First-principles data

With WC, we obtain for CrTaN2 [No. 123] (AFM, alternating (110) planes) a net magnetization of 0.00 μB per atom.